DFT results

PbCdBr$_2$I$_2$ (C2/m), shear strain of +3.38% between the [010] and [001] directions
functional: G0W0+BSE
electron–hole binding energy of the lowest direct excitonic state: 0.694 eV
refractive index at 589 nm including excitonic effects: 2.275